## Ag2KRb3As2 [Pm]
r2SCAN+rVV10 results
splitting of the top two valence bands: 0.19 eV

## AuCa2P [Fm-3m]
r2SCAN results
electron density-of-states effective mass: 1.6 mₑ
effective density of states for electrons at T = 300 K: 4.9e+19 per cm³
energy distance from the lowest conduction band to the next: 1.05 eV
m_h*: 0.13 mₑ
hole density-of-states effective mass: 0.51 mₑ
VB effective density of states at 300 K: 9.1e+18 per cm³

## In2Sr3As4 [Pnnm]
r2SCAN+rVV10 results
5s orbital population per In atom (occupied states): 1.1
centre of gravity of the occupied In 5s states with respect to the top of the valence band: -5.97 eV
5p orbital population per In atom (occupied states): 1.8
4s orbital population per As atom (occupied states): 1.7
centre of gravity of the occupied As 4s states with respect to the top of the valence band: -10.11 eV
4p orbital population per As atom (occupied states): 4.3

## ZrHf2As2 [P4/mbm]
r2SCAN results
ΔE_f: -1.01 eV atom⁻¹

## Ca5(HAsO4)2(AsO4)2·4H2O [C2/c]
r2SCAN results
m_h* normal to the bc plane: 13 mₑ
hole effective mass along [010]: 20 mₑ
c-axis hole effective mass: 39 mₑ

## RhCoTi2 [P4/mmm]
r2SCAN results
ε_2^inter(0.5 eV): 49
ε_2^inter(0.75 eV): 43
ε_2^inter(1 eV): 42
ε_2^inter(1.25 eV): 34
ε_2^inter(1.5 eV): 26
ε_2^inter(2 eV): 15

## CaRu2Ga3 [Cmcm]
r2SCAN results
Ru–Ga nearest-neighbor distance: 2.47 Å
Ca–Ga nearest-neighbor distance: 3.00 Å

## Zr3Rh2Au3 [P-62m]
r2SCAN results
volume per atom: 18.4 A^3/atom

## CrCaTeO6 [P-31c]
r2SCAN results
electron density-of-states effective mass: 15 mₑ
effective density of states for electrons at T = 300 K: 1.5e+21 per cm³
spacing of the two lowest conduction bands in the spin channel of the CBM: 0.00 eV
m_h*: 11 mₑ
hole density-of-states effective mass: 11 mₑ
VB effective density of states at 300 K: 9.1e+20 per cm³

## Pt4Pd4Mg [I4/mmm]
r2SCAN results
unscreened free-carrier plasma energy ħω_p: 5.64 eV
minimum unscreened ħω_p over polarizations: 5.41 eV
lowest plasmon energy: 22.61 eV
LSPR quality factor −ε′/ε″ (λ = 633 nm): 1.1
absorptance averaged over the solar spectrum in the opaque limit: 24 %
visible transmittance T_vis at a film thickness of 10 nm: 24 %

## HfPd8Ga2 [C2/m]
r2SCAN results
C_abs/V of a small sphere in water (400–700 nm): 15 μm²/μm³
C_abs/V of a small sphere in water (700–1350 nm): 5.3 μm²/μm³

## V3TaSe8 [P-6m2]
r2SCAN+rVV10 results
zz component of the Ta electric-field-gradient tensor in its principal axis system: -17.1 ×10²¹ V/m²
quadrupole asymmetry parameter for tantalum: 0.00
absolute value of eQV_zz/h at the tantalum nucleus: 1313 MHz
highest pure quadrupole resonance frequency of tantalum: 281 MHz

## CoB [I41/amd]
r2SCAN results
resistivity × MFP, worst axis: 30.8 ×10⁻¹⁶ Ω m²
transport spin polarization P_t: -2 %

## ScTaCo4 [F-43m]
r2SCAN results
magnitude of the Sc spin magnetic moment with spin-orbit coupling: 0.25 Bohr magnetons
magnitude of the Ta spin magnetic moment with spin-orbit coupling: 0.37 Bohr magnetons
magnitude of the Co spin magnetic moment with spin-orbit coupling: 1.39 Bohr magnetons
net spin magnetisation including spin-orbit coupling: 4.28 μB per formula unit

## BiNbZr3 [C2/m]
r2SCAN results
6p orbital population per Bi atom (occupied states): 3.6
occupied Bi 6p band center relative to the Fermi level: -3.19 eV

## ThY2Si4 [Immm]
r2SCAN results
C_abs/V of a small sphere in water (400–700 nm): 16 μm²/μm³
C_abs/V of a small sphere in water (700–1350 nm): 4.6 μm²/μm³

## C20H20MnN2O8 [P-1]
r2SCAN+rVV10 results
spin splitting between the valence band edges: 1.05 eV
opposite-spin CBM relative to the overall CBM: 0.05 eV

## Ga3IrSc3Ge2 [P-62m]
r2SCAN results
Ir–Ga nearest-neighbor distance: 2.58 Å
Ga–Ge nearest-neighbor distance: 2.59 Å
Sc–Ir nearest-neighbor distance: 2.75 Å

## Nb2ScBa3O9 [P-3m1]
r2SCAN results
real part of the dielectric constant at a wavelength of 633 nm: 2.6
absorptive part ε_2 of the complex permittivity for 633 nm light: 0.28

## MnCeNa2S4 [Imma]
HSE06 results
calculated VBM–CBM gap: 1.37 eV

## MnCrSrP2 [I-4m2]
r2SCAN results
avg. Bader charge (Sr): 1.46 e
avg. Bader charge (Cr): 0.83 e
avg. Bader charge (Mn): 0.73 e
avg. Bader charge (P): -1.51 e

## Sn2Rh3Sc [P-3m1]
r2SCAN results
avg. Bader charge (Sc): 1.61 e
avg. Bader charge (Rh): -0.86 e
avg. Bader charge (Sn): 0.48 e

## TaYN2 [R-3m]
r2SCAN results
C_abs/V of a small sphere in water (400–700 nm): 49 μm²/μm³
C_abs/V of a small sphere in water (700–1350 nm): 2.7 μm²/μm³

## InCoY3 [P-1]
r2SCAN results
shear modulus: 26.6 GPa
Young's modulus of elasticity: 68.7 GPa
Poisson's ratio σ: 0.29
D_calc: 5.61 g/cm^3
B: 54.0 GPa
A_U: 0.26

## NpAcBa2S6 [P21/c]
r2SCAN+rVV10 results
net magnetic moment μ: 0.00 Bohr magnetons per atom

## MnSrS2 [Cmcm]
r2SCAN results
ΔE_f: -1.76 eV atom⁻¹

## orthorhombic Ag2Se
HSE06 results
calculated VBM–CBM gap: 0.00 eV
experiment: band gap 0.08 eV (293 K)

## CuYS2 [Pnma]
r2SCAN results
avg. Bader charge (Y): 2.02 e
avg. Bader charge (Cu): 0.49 e
avg. Bader charge (S): -1.25 e

## Ba2Au5Ga3 [P-4m2]
r2SCAN results
ΔE_f: -0.58 eV atom⁻¹

## Y3SiTe2 [C2/c]
r2SCAN+rVV10 results
zz component of the Si electric-field-gradient tensor in its principal axis system: -0.76 ×10²¹ V/m²
quadrupole asymmetry parameter for silicon: 0.15

## AgPtRhBa6 [P-31c]
r2SCAN results
zz component of the Ba electric-field-gradient tensor in its principal axis system: -5.84 ×10²¹ V/m²
quadrupole asymmetry parameter for barium: 0.87
absolute value of eQV_zz/h at the barium nucleus: 33.3 MHz
highest pure quadrupole resonance frequency of barium: 18.7 MHz
zz component of the Rh electric-field-gradient tensor in its principal axis system: -0.67 ×10²¹ V/m²
quadrupole asymmetry parameter for rhodium: 0.00

## In2RhY6 [P-62m]
r2SCAN results
ΔE_f: -0.55 eV atom⁻¹